Relaxed structures from a DFT study of interstitial H in amorphous Ga-Sn-Zn oxide (Ga:Sn:Zn = 1:2:4)

They can include metastable forms and reference structures, such as a clean host or a free molecule. Learned potentials proposed many of the starting structures, and made any amorphous part.

A periodic cell (Ga10HO95Sn20Zn40, charge +1), relaxed in r2SCAN:
166
Lattice="12.7109 0 0 0 12.7109 0 0 0 12.7109" pbc="T T T"
Zn 1.712 3.105 0.07
O 9.502 0.484 0.285
O 1.831 11.339 0.259
Zn 11.441 0.476 0.427
O 12.483 3.603 0.364
O 4.278 7.542 0.435
Ga 3.352 9.23 0.398
O 11.469 11.116 0.426
O 1.313 6.127 0.525
O 6.944 12.242 0.561
Zn 5.665 1.178 0.816
Ga 2.248 0.271 1.029
Zn 3.148 5.848 1.014
O 0.34 0.776 1.289
O 5.762 3.103 1.262
O 9.864 8.338 1.295
O 8.576 4.354 1.384
O 11.235 6.097 1.415
Sn 0.326 10.185 1.367
Ga 10.078 10.176 1.44
O 1.807 8.865 1.458
Sn 5.624 10.995 1.53
O 6.538 6.579 1.588
O 4.37 12.612 1.612
Zn 8.307 7.267 1.668
Sn 0.222 4.999 1.753
Zn 8.413 0.129 1.884
O 2.011 3.905 1.896
O 6.765 9.309 1.853
O 4.137 9.68 2.205
Sn 5.214 7.88 2.421
Sn 7.244 3.373 2.537
Ga 9.905 4.953 2.602
O 11.587 9.62 2.648
O 7.201 1.385 2.689
O 9.119 11.193 2.692
O 2.328 1.002 2.771
O 3.78 6.431 2.822
O 1.106 11.282 2.885
O 11.437 4.004 3.045
Zn 11.126 7.769 3.002
Sn 0.387 0.534 3.286
O 9.437 6.6 3.326
O 11.102 0.619 3.433
Ga 2.36 2.862 3.382
Zn 2.508 9.928 3.39
Zn 4 0.337 3.544
Zn 7.634 9.973 3.489
O 0.628 5.932 3.57
O 6.17 11.459 3.569
O 8.96 3.56 3.811
O 4.099 2.28 4.033
Zn 10.526 2.358 3.999
O 0.696 2.468 4.183
O 6.37 4.189 4.179
O 5.755 8.491 4.293
Zn 9.982 11.939 4.323
Zn 6.686 0.453 4.386
Sn 2.469 6.426 4.385
Zn 12.708 4.244 4.601
O 2.619 4.377 4.607
O 3.517 11.412 4.551
O 2.83 8.44 4.67
O 8.54 0.397 4.928
Sn 4.569 3.974 5.018
O 8.588 9.42 5.021
Zn 5.186 10.359 4.987
Zn 9.35 7.574 5.093
O 11.306 8.012 5.129
O 0.756 0.061 5.226
Zn 8.016 4.394 5.309
Zn 5.983 7.045 5.532
O 4.375 5.958 5.619
O 7.898 6.246 5.68
Zn 11.693 9.773 5.908
O 0.947 10.044 5.994
O 10.683 1.884 6.067
O 10.859 11.629 6.077
Sn 2.245 11.689 6.111
O 6.353 1.438 6.179
Zn 12.106 6.664 6.245
O 1.387 6.806 6.163
H 1.153 2.3 6.299
O 11.954 4.693 6.312
Sn 8.414 1.494 6.54
Sn 12.107 0.519 6.643
Sn 2.232 8.598 6.658
Ga 7.825 9.438 6.679
O 6.196 10.525 6.689
O 8.653 3.436 6.891
O 4.398 3.551 6.923
O 3.411 0.448 6.966
O 0.729 2.179 7.175
Zn 10.584 3.554 7.167
O 9.327 7.949 7.244
O 6.659 8.022 7.224
O 3.368 10.335 7.158
Sn 4.853 1.746 7.622
Zn 3.771 5.646 7.568
Sn 8.002 6.553 7.687
Zn 5.107 9.067 7.731
O 0.971 12.198 7.74
Zn 0.438 4.069 7.838
O 3.687 7.66 7.791
O 6.43 5.396 7.869
O 8.448 0.192 7.997
O 11.316 10.014 8.052
O 8.442 10.269 8.201
O 11.706 6.824 8.318
Sn 9.965 11.54 8.259
Zn 6.927 11.566 8.349
O 11.238 0.409 8.432
Zn 2.053 1.006 8.41
O 1.859 5.166 8.409
O 1.354 8.775 8.539
Zn 0.42 10.473 8.58
Zn 10.492 8.408 8.735
O 5.502 0.145 8.85
Zn 3.978 11.456 8.761
Zn 0.831 6.888 8.89
O 6.32 2.628 8.994
O 11.465 3.945 9.004
O 3.415 2.138 9.136
O 8.926 5.721 9.219
Ga 10.732 5.649 9.398
Sn 6.147 4.516 9.542
O 4.299 5.167 9.483
O 4.607 9.711 9.527
Zn 3.045 8.386 9.685
O 2.793 12.201 10.1
Ga 6.369 1.184 10.195
Zn 11.798 0.074 10.264
Sn 2.531 4.866 10.354
O 10.056 11.59 10.354
O 1.991 6.802 10.505
O 0.123 11.112 10.464
O 6.929 11.156 10.461
O 1.106 3.52 10.713
O 10.25 8.442 10.685
O 8.043 0.95 10.791
Zn 3.483 1.235 10.849
Ga 5.751 9.834 10.966
O 11.552 5.801 11.076
O 6.607 8.214 11.141
Sn 11.831 3.643 11.197
Ga 1.853 11.04 11.157
O 11.503 1.587 11.337
Zn 11.221 10.118 11.311
O 9.791 3.727 11.373
O 2.422 9.268 11.402
O 6.54 4.889 11.458
Zn 8.439 8.557 11.486
O 5.306 1.73 11.579
Zn 9.462 1.922 11.622
Sn 8.386 11.877 11.675
Zn 1.224 7.671 12.133
O 3.404 4.497 12.154
Zn 8.468 4.847 12.161
Zn 5.1 3.654 12.309
O 8.834 6.713 12.349
Zn 6.035 6.864 12.385
Sn 10.809 7.22 12.437
O 2.67 1.51 12.507
O 12.281 8.634 12.45
O 8.941 10.2 12.534
O 4.792 10.339 12.462

A periodic cell (Ga10HO95Sn20Zn40, charge +1), relaxed in HSE06:
166
Lattice="12.7109 0 0 0 12.7109 0 0 0 12.7109" pbc="T T T"
Zn 1.735 3.158 0.058
O 9.491 0.482 0.256
O 1.785 11.37 0.259
Zn 11.422 0.473 0.417
O 12.493 3.631 0.36
Ga 3.357 9.238 0.41
O 11.468 11.113 0.431
O 1.316 6.142 0.545
O 4.271 7.555 0.451
O 6.948 12.228 0.556
Zn 5.67 1.17 0.801
Ga 2.155 0.314 0.998
Zn 3.148 5.871 1.03
O 0.294 0.794 1.314
O 5.798 3.091 1.251
O 9.852 8.337 1.279
O 8.567 4.373 1.401
O 11.246 6.111 1.422
Sn 0.316 10.201 1.374
Ga 10.077 10.168 1.435
O 1.802 8.906 1.46
Sn 5.622 11.002 1.539
O 6.525 6.61 1.594
O 4.402 12.616 1.619
Zn 8.321 7.227 1.675
Sn 0.224 5.011 1.757
Zn 8.416 0.119 1.86
O 2.002 3.915 1.902
O 6.746 9.331 1.87
O 4.137 9.686 2.209
Sn 5.212 7.9 2.432
Sn 7.256 3.366 2.538
Ga 9.91 4.945 2.614
O 11.584 9.606 2.629
O 2.31 1.006 2.741
O 7.243 1.393 2.693
O 9.132 11.195 2.689
O 3.783 6.457 2.836
O 1.073 11.293 2.893
O 11.449 4.014 3.046
Zn 11.131 7.758 2.992
Sn 0.387 0.539 3.301
O 9.444 6.594 3.324
Ga 2.358 2.865 3.376
Zn 2.499 9.932 3.386
Zn 3.968 0.324 3.516
O 11.117 0.63 3.452
Zn 7.639 9.998 3.49
O 0.649 5.93 3.568
O 6.168 11.467 3.583
O 8.966 3.567 3.808
O 4.082 2.281 4.023
Zn 10.526 2.36 4.021
O 0.71 2.464 4.191
O 6.363 4.149 4.176
O 5.732 8.48 4.3
Zn 9.993 11.956 4.324
Zn 6.72 0.456 4.379
Sn 2.478 6.428 4.39
Zn 0.014 4.249 4.599
O 2.63 4.387 4.596
O 3.499 11.41 4.553
O 2.813 8.435 4.673
O 8.562 0.414 4.944
Sn 4.562 3.96 5.013
O 8.56 9.399 5.023
Zn 5.185 10.364 4.994
Zn 9.347 7.572 5.096
O 11.305 8.002 5.133
O 0.761 0.061 5.231
Zn 8.004 4.377 5.312
Zn 5.986 7.037 5.536
O 4.382 5.936 5.62
O 7.904 6.226 5.694
Zn 11.704 9.765 5.907
O 0.957 10.043 5.999
O 10.702 1.869 6.081
O 10.871 11.621 6.076
Sn 2.245 11.685 6.112
O 6.367 1.411 6.199
Zn 12.119 6.657 6.247
O 1.401 6.813 6.164
H 1.118 2.297 6.276
O 11.961 4.686 6.314
Sn 12.108 0.501 6.638
Sn 8.411 1.482 6.557
Sn 2.241 8.604 6.654
Ga 7.82 9.421 6.686
O 6.192 10.502 6.706
O 3.421 0.44 6.944
O 8.665 3.409 6.88
O 4.42 3.518 6.903
O 0.723 2.176 7.161
Zn 10.596 3.535 7.176
O 9.312 7.945 7.249
O 6.663 8.002 7.232
O 3.362 10.336 7.153
Sn 4.859 1.725 7.615
Zn 3.757 5.652 7.563
Sn 8.006 6.544 7.687
Zn 5.114 9.05 7.749
O 0.977 12.201 7.728
Zn 0.44 4.067 7.845
O 3.682 7.666 7.781
O 6.445 5.395 7.898
O 8.471 0.187 8
O 11.314 10.014 8.057
O 8.455 10.275 8.184
O 11.713 6.825 8.325
Sn 9.972 11.532 8.262
Zn 6.938 11.564 8.346
O 11.248 0.383 8.421
Zn 2.057 1.031 8.355
O 1.855 5.173 8.421
O 1.367 8.784 8.528
Zn 0.419 10.478 8.576
Zn 10.488 8.405 8.732
O 5.507 0.137 8.846
Zn 3.973 11.449 8.764
Zn 0.844 6.903 8.877
O 6.308 2.622 8.993
O 11.471 3.946 9.016
O 3.432 2.107 9.117
O 8.953 5.726 9.194
Ga 10.747 5.65 9.403
Sn 6.122 4.497 9.536
O 4.284 5.143 9.474
O 4.61 9.706 9.537
Zn 3.038 8.408 9.69
O 2.794 12.178 10.111
Ga 6.354 1.182 10.192
Zn 11.796 0.071 10.255
O 10.049 11.595 10.348
Sn 2.526 4.899 10.361
O 1.992 6.819 10.508
O 0.12 11.108 10.461
O 6.935 11.147 10.465
O 1.101 3.569 10.716
O 10.251 8.433 10.688
O 8.023 0.938 10.786
Zn 3.471 1.213 10.838
Ga 5.749 9.841 10.977
O 11.541 5.798 11.089
Sn 11.832 3.651 11.208
O 6.609 8.228 11.155
Ga 1.84 11.04 11.168
O 11.517 1.595 11.326
Zn 11.212 10.114 11.314
O 9.804 3.717 11.382
O 6.538 4.863 11.431
O 2.421 9.28 11.423
Zn 8.446 8.555 11.5
O 5.29 1.723 11.57
Zn 9.472 1.903 11.561
Sn 8.381 11.876 11.67
O 3.409 4.515 12.147
Zn 1.218 7.681 12.145
Zn 8.47 4.837 12.156
Zn 5.104 3.653 12.312
O 8.845 6.701 12.352
Zn 6.029 6.897 12.402
Sn 10.806 7.219 12.441
O 2.627 1.523 12.48
O 12.268 8.626 12.455
O 8.952 10.212 12.525
O 4.796 10.339 12.476

A periodic cell (Ga10HO95Sn20Zn40, charge +1), relaxed in r2SCAN:
166
Lattice="12.7109 0 0 0 12.7109 0 0 0 12.7109" pbc="T T T"
Zn 1.762 3.147 0.043
O 9.507 0.478 0.29
O 1.793 11.353 0.275
Zn 11.432 0.445 0.428
O 12.523 3.674 0.393
Ga 3.365 9.212 0.448
O 11.462 11.109 0.45
O 1.425 6.239 0.488
O 4.316 7.545 0.468
O 6.969 12.233 0.572
Zn 5.665 1.156 0.797
Ga 2.159 0.3 1.012
Zn 3.244 5.837 0.995
O 0.295 0.822 1.313
O 5.779 3.08 1.254
O 9.88 8.341 1.327
O 8.586 4.338 1.369
O 11.288 6.142 1.434
Sn 0.324 10.187 1.395
Ga 10.072 10.181 1.468
O 6.561 6.568 1.618
O 1.842 8.924 1.564
Sn 5.66 10.984 1.555
O 4.43 12.6 1.634
Sn 0.343 5.138 1.696
Zn 8.305 7.313 1.676
O 2.108 3.986 1.844
Zn 8.43 0.111 1.886
O 6.804 9.292 1.883
O 4.185 9.676 2.245
H 11.6 3.16 2.503
Sn 7.245 3.376 2.532
Sn 5.239 7.875 2.463
Ga 9.886 4.962 2.57
O 2.332 0.991 2.744
O 7.275 1.398 2.724
O 11.582 9.634 2.678
O 9.117 11.188 2.736
O 3.819 6.412 2.839
O 11.507 4.033 2.917
O 1.077 11.31 2.909
Zn 11.146 7.777 3.026
Sn 0.366 0.537 3.315
Ga 2.385 2.864 3.305
O 9.475 6.578 3.343
O 11.067 0.583 3.442
Zn 2.507 9.931 3.396
Zn 3.999 0.328 3.52
Zn 7.628 9.948 3.543
O 0.643 5.913 3.574
O 6.218 11.464 3.62
O 9.017 3.578 3.799
O 0.654 2.509 3.939
O 4.113 2.284 3.984
O 6.393 4.156 4.196
Zn 10.045 1.979 4.252
O 5.799 8.498 4.329
Zn 6.753 0.462 4.411
Sn 2.495 6.415 4.392
Zn 10.007 11.836 4.384
O 2.606 4.356 4.599
O 3.519 11.427 4.551
Zn 0.108 4.168 4.67
O 2.872 8.42 4.659
O 8.646 0.569 4.947
Sn 4.566 3.947 5.013
Zn 5.183 10.387 5.032
Zn 9.385 7.575 5.117
O 11.335 8.014 5.135
O 8.639 9.442 5.056
O 0.772 0.131 5.252
Zn 8.037 4.396 5.314
O 4.391 5.931 5.61
Zn 5.994 7.038 5.562
O 7.919 6.251 5.676
Zn 11.735 9.784 5.929
O 0.984 10.037 5.927
O 10.889 11.64 6.12
Sn 2.24 11.707 6.113
O 6.38 1.407 6.212
O 10.645 1.862 6.2
Zn 12.121 6.647 6.239
O 1.406 6.81 6.164
O 11.979 4.684 6.294
Sn 2.265 8.61 6.635
Sn 12.188 0.602 6.749
Sn 8.393 1.516 6.689
Ga 7.853 9.421 6.709
O 6.237 10.519 6.715
O 4.434 3.524 6.917
O 8.673 3.472 6.915
O 3.459 0.392 7.046
O 3.41 10.322 7.107
Zn 10.636 3.555 7.223
O 9.357 7.929 7.246
O 6.684 8.008 7.252
O 0.607 2.113 7.461
Zn 3.785 5.642 7.552
Sn 4.873 1.731 7.653
Sn 8.033 6.536 7.692
Zn 5.126 9.069 7.742
Zn 0.509 3.958 7.807
O 6.474 5.361 7.847
O 3.715 7.654 7.766
O 1.023 12.147 7.754
O 8.446 0.132 8.041
O 11.357 9.978 8.061
O 8.478 10.228 8.241
Zn 2.023 1.175 8.344
O 11.729 6.825 8.316
Sn 10.002 11.501 8.261
O 1.887 5.131 8.376
Zn 6.936 11.514 8.408
O 11.239 0.344 8.488
O 1.389 8.776 8.519
Zn 0.449 10.473 8.604
Zn 10.514 8.395 8.748
Zn 3.944 11.497 8.712
Zn 0.882 6.86 8.796
O 5.534 0.139 8.875
O 6.379 2.618 8.995
O 11.475 3.979 9.049
O 3.471 2.158 9.168
O 8.947 5.756 9.26
Ga 10.761 5.673 9.422
Sn 6.176 4.51 9.531
O 4.338 5.181 9.454
O 4.602 9.729 9.524
Zn 3.067 8.397 9.667
Ga 6.389 1.175 10.208
O 2.846 12.166 10.153
Zn 11.827 0.074 10.293
Sn 2.571 4.859 10.315
O 2.021 6.798 10.438
O 10.069 11.561 10.383
O 0.145 11.099 10.489
O 6.939 11.134 10.484
O 10.264 8.446 10.706
O 8.062 0.94 10.803
Zn 3.488 1.197 10.85
O 1.136 3.552 10.755
Ga 5.73 9.833 10.979
O 11.566 5.825 11.113
O 6.607 8.218 11.149
Sn 11.854 3.655 11.208
Ga 1.877 11.027 11.18
Zn 11.24 10.124 11.325
O 11.528 1.598 11.364
O 9.819 3.725 11.418
O 6.565 4.883 11.449
O 2.444 9.251 11.441
Zn 8.441 8.569 11.476
O 5.317 1.721 11.581
Zn 9.481 1.917 11.622
Sn 8.406 11.863 11.681
Zn 1.218 7.693 12.006
O 3.457 4.511 12.117
Zn 8.484 4.865 12.137
Zn 5.134 3.638 12.291
O 8.839 6.728 12.373
Zn 6.067 6.875 12.409
O 2.673 1.517 12.509
Sn 10.814 7.245 12.453
O 12.309 8.645 12.476
O 4.801 10.324 12.495
O 8.932 10.189 12.569

A periodic cell (Ga10HO95Sn20Zn40, charge +1), relaxed in HSE06:
166
Lattice="12.7109 0 0 0 12.7109 0 0 0 12.7109" pbc="T T T"
Zn 1.788 3.211 0.022
O 9.487 0.48 0.259
O 1.721 11.401 0.269
Zn 11.398 0.442 0.418
O 12.535 3.71 0.386
O 1.434 6.258 0.507
O 4.313 7.557 0.486
Ga 3.379 9.221 0.461
O 11.457 11.111 0.455
O 6.982 12.211 0.565
Zn 5.683 1.141 0.778
Ga 2.02 0.365 0.965
Zn 3.247 5.858 1.014
O 5.819 3.061 1.241
O 0.219 0.871 1.343
O 9.867 8.34 1.31
O 8.575 4.352 1.392
O 11.308 6.167 1.443
Sn 0.311 10.206 1.4
Ga 10.071 10.171 1.463
O 6.548 6.594 1.625
O 1.842 8.976 1.561
Sn 5.671 10.983 1.569
Sn 0.347 5.156 1.696
Zn 8.323 7.267 1.687
O 4.495 12.601 1.66
O 2.101 4.002 1.847
Zn 8.435 0.099 1.866
O 6.793 9.305 1.903
O 4.192 9.678 2.251
H 11.619 3.173 2.483
Sn 7.253 3.363 2.537
Sn 5.24 7.89 2.479
Ga 9.884 4.942 2.594
O 2.307 0.998 2.694
O 7.323 1.402 2.737
O 11.581 9.617 2.658
O 9.134 11.188 2.735
O 11.516 4.036 2.904
O 3.822 6.435 2.854
O 1.034 11.33 2.913
Zn 11.156 7.763 3.015
Sn 0.359 0.548 3.332
Ga 2.377 2.867 3.291
O 9.48 6.568 3.338
Zn 2.5 9.941 3.392
Zn 3.954 0.318 3.487
O 11.076 0.596 3.47
Zn 7.642 9.968 3.548
O 0.663 5.913 3.571
O 6.23 11.458 3.642
O 9.019 3.581 3.807
O 0.664 2.507 3.946
O 4.083 2.288 3.971
O 6.378 4.115 4.19
Zn 10.049 1.986 4.279
O 5.777 8.48 4.34
Zn 6.781 0.455 4.409
Sn 2.503 6.419 4.397
Zn 10.022 11.854 4.386
O 3.5 11.424 4.55
O 2.608 4.368 4.591
Zn 0.135 4.177 4.672
O 2.854 8.417 4.66
O 8.66 0.57 4.967
Sn 4.551 3.933 5.006
Zn 5.184 10.389 5.037
Zn 9.384 7.567 5.121
O 11.335 8.001 5.137
O 8.618 9.415 5.061
O 0.776 0.133 5.259
Zn 8.013 4.373 5.325
O 4.394 5.907 5.611
Zn 5.998 7.024 5.569
O 7.926 6.228 5.692
Zn 11.745 9.774 5.931
O 0.994 10.038 5.935
O 10.902 11.634 6.125
Sn 2.24 11.704 6.113
O 6.397 1.377 6.228
O 10.653 1.844 6.219
Zn 12.133 6.64 6.244
O 1.42 6.818 6.164
O 11.984 4.677 6.296
Sn 2.274 8.617 6.63
Sn 12.193 0.594 6.748
Sn 8.395 1.499 6.699
Ga 7.851 9.4 6.717
O 6.234 10.49 6.732
O 8.677 3.44 6.908
O 4.455 3.486 6.894
O 3.462 0.399 7.004
O 3.406 10.328 7.104
Zn 10.643 3.541 7.227
O 9.345 7.92 7.252
O 6.691 7.984 7.263
O 0.589 2.117 7.453
Zn 3.764 5.649 7.546
Sn 4.882 1.704 7.638
Sn 8.038 6.524 7.696
O 1.034 12.153 7.742
Zn 0.5 3.962 7.832
O 3.71 7.66 7.753
Zn 5.136 9.05 7.758
O 6.492 5.353 7.87
O 8.47 0.127 8.043
O 11.357 9.976 8.064
O 8.496 10.231 8.223
Zn 2.037 1.2 8.282
O 11.737 6.826 8.327
Sn 10.014 11.494 8.257
O 1.881 5.143 8.39
Zn 6.953 11.51 8.404
O 11.253 0.319 8.478
O 1.404 8.789 8.509
Zn 0.448 10.481 8.596
Zn 10.51 8.392 8.745
Zn 3.943 11.482 8.72
Zn 0.892 6.882 8.788
O 5.536 0.123 8.863
O 6.364 2.604 8.99
O 3.491 2.118 9.141
O 11.474 3.981 9.065
O 8.972 5.764 9.242
O 4.323 5.155 9.442
Ga 10.774 5.677 9.432
Sn 6.15 4.482 9.52
O 4.609 9.715 9.536
Zn 3.061 8.421 9.673
Ga 6.369 1.167 10.2
O 2.856 12.134 10.168
Zn 11.827 0.075 10.283
Sn 2.566 4.902 10.324
O 2.023 6.824 10.444
O 10.061 11.567 10.374
O 0.141 11.095 10.484
O 6.945 11.126 10.484
O 10.268 8.435 10.711
O 8.039 0.929 10.795
Zn 3.475 1.176 10.836
O 1.129 3.611 10.751
Ga 5.733 9.841 10.99
O 11.556 5.825 11.127
Sn 11.853 3.665 11.219
O 6.613 8.231 11.163
Ga 1.861 11.027 11.192
Zn 11.229 10.125 11.326
O 11.539 1.607 11.352
O 9.831 3.717 11.433
O 6.567 4.842 11.416
Zn 8.451 8.565 11.493
O 2.445 9.268 11.468
O 5.298 1.708 11.572
Zn 9.486 1.902 11.559
Sn 8.403 11.861 11.672
Zn 1.219 7.712 12.026
O 3.465 4.529 12.108
Zn 8.482 4.854 12.135
Zn 5.142 3.632 12.292
O 8.852 6.713 12.38
Zn 6.064 6.919 12.432
O 2.61 1.534 12.467
Sn 10.815 7.247 12.459
O 12.298 8.644 12.482
O 4.813 10.323 12.511
O 8.946 10.2 12.556

A periodic cell (Ga10HO95Sn20Zn40, charge +1), relaxed in r2SCAN:
166
Lattice="12.7109 0 0 0 12.7109 0 0 0 12.7109" pbc="T T T"
Zn 1.329 2.733 0.245
O 9.512 0.49 0.282
O 1.83 11.322 0.3
Zn 11.455 0.489 0.444
O 12.305 3.639 0.403
Ga 3.361 9.226 0.439
O 11.476 11.142 0.449
O 1.319 6.134 0.548
O 4.291 7.56 0.473
O 6.962 12.235 0.574
Zn 5.705 1.149 0.798
Ga 2.392 0.214 1.043
Zn 3.157 5.822 1.035
O 0.397 0.886 1.228
O 5.755 3.058 1.294
O 9.861 8.365 1.303
O 8.584 4.349 1.388
Sn 0.316 10.17 1.387
O 11.259 6.16 1.468
Ga 10.077 10.197 1.451
Sn 5.664 10.967 1.534
O 6.541 6.564 1.598
O 1.829 8.889 1.553
O 4.38 12.584 1.593
Zn 8.293 7.302 1.67
Sn 0.222 5.009 1.77
Zn 8.445 0.14 1.891
O 1.954 3.829 1.851
O 6.804 9.292 1.887
O 4.173 9.682 2.229
Sn 5.225 7.86 2.436
Sn 7.258 3.363 2.542
Ga 9.888 4.978 2.619
O 7.221 1.374 2.706
O 11.577 9.634 2.673
O 9.126 11.206 2.71
O 2.362 0.978 2.77
O 3.779 6.423 2.841
O 1.085 11.307 2.882
Zn 11.118 7.777 3.012
O 11.419 4.05 3.077
Sn 0.389 0.544 3.243
O 11.094 0.636 3.344
O 9.404 6.62 3.332
Ga 2.335 2.844 3.38
Zn 2.501 9.897 3.376
Zn 4.03 0.273 3.526
Zn 7.662 9.989 3.513
O 0.651 5.915 3.595
O 6.15 11.466 3.58
O 8.948 3.56 3.822
Zn 10.564 2.384 3.963
O 0.637 2.464 4.068
O 4.014 2.185 4.22
O 6.352 4.154 4.187
O 5.754 8.463 4.311
Zn 10.035 11.968 4.329
Zn 6.718 0.444 4.403
Sn 2.476 6.431 4.407
Zn 0.008 4.214 4.637
O 2.638 4.366 4.562
O 3.503 11.371 4.551
O 2.848 8.447 4.702
O 8.556 0.365 4.944
Sn 4.562 3.978 5.034
O 8.595 9.41 5.036
Zn 5.184 10.319 4.984
Zn 9.35 7.562 5.107
O 11.307 8.022 5.133
O 0.74 0.069 5.198
Zn 8.011 4.379 5.328
O 4.353 5.954 5.649
Zn 5.974 7.032 5.568
H 3.394 1.328 5.727
O 7.89 6.229 5.706
Zn 11.68 9.796 5.907
O 10.662 1.913 6.04
O 0.948 10.024 6
Sn 2.195 11.668 6.072
O 10.906 11.677 6.083
O 6.406 1.458 6.19
Zn 12.114 6.679 6.249
O 1.405 6.808 6.194
O 11.954 4.723 6.316
O 3.415 0.758 6.537
Sn 8.489 1.508 6.528
Sn 12.175 0.652 6.663
Sn 2.248 8.607 6.686
Ga 7.842 9.414 6.696
O 6.201 10.497 6.687
O 8.672 3.453 6.922
O 4.423 3.566 6.944
Zn 10.615 3.576 7.195
O 6.668 8.006 7.25
O 3.377 10.438 7.199
O 9.325 7.951 7.254
O 0.571 2.183 7.375
Sn 4.958 1.791 7.645
Zn 3.723 5.635 7.607
Sn 8.011 6.539 7.712
O 1.114 12.233 7.736
Zn 0.482 4.029 7.798
O 3.702 7.676 7.798
Zn 5.13 9.066 7.751
O 6.44 5.388 7.924
O 8.472 0.206 7.991
O 11.35 10.02 8.044
O 8.461 10.284 8.198
Sn 9.997 11.55 8.217
Zn 1.956 1.272 8.279
O 11.717 6.868 8.324
Zn 6.949 11.578 8.306
O 11.279 0.369 8.428
O 1.834 5.16 8.481
O 1.381 8.802 8.562
Zn 0.452 10.526 8.572
Zn 10.5 8.437 8.742
O 5.48 0.11 8.793
Zn 0.841 6.891 8.89
Zn 3.96 11.382 8.879
O 6.332 2.614 9.043
O 11.463 4.005 9.038
O 3.472 2.006 9.083
O 8.943 5.791 9.273
Ga 10.748 5.705 9.415
O 4.253 5.083 9.478
Sn 6.121 4.512 9.59
O 4.626 9.647 9.563
Zn 3.046 8.379 9.724
Ga 6.354 1.122 10.206
O 2.864 12.139 10.221
Zn 11.8 0.098 10.264
O 10.063 11.596 10.342
Sn 2.51 4.883 10.465
O 1.983 6.822 10.524
O 0.132 11.124 10.47
O 6.902 11.193 10.466
O 10.276 8.461 10.705
O 8.037 0.954 10.802
Zn 3.448 1.211 10.849
O 1.119 3.509 10.846
Ga 5.776 9.825 10.994
O 11.564 5.837 11.103
Sn 11.807 3.674 11.173
O 6.624 8.207 11.181
Ga 1.839 11.015 11.202
O 11.516 1.607 11.344
O 9.767 3.732 11.346
Zn 11.223 10.146 11.314
O 6.553 4.889 11.488
Zn 8.458 8.542 11.5
O 2.419 9.249 11.46
O 5.293 1.699 11.578
Zn 9.463 1.932 11.634
Sn 8.407 11.88 11.658
O 3.573 4.692 12.161
Zn 8.48 4.86 12.163
Zn 1.221 7.666 12.15
Zn 5.086 3.614 12.345
O 8.859 6.719 12.374
Zn 6.005 6.824 12.39
O 2.704 1.517 12.535
Sn 10.825 7.243 12.469
O 12.304 8.666 12.494
O 8.946 10.21 12.534
O 4.808 10.331 12.481
